Calculated properties

* a-GeTeSe (atomic ratio Ge:Te:Se = 20:65.6:14.4): r2SCAN+D3 (remark: a learned potential made the glass) ΔEf 0.0241 eV/atom
* amorphous Si20Ge5Se75: r2SCAN+D3 (remark: a learned potential made the glass) ΔEf -0.253 eV/atom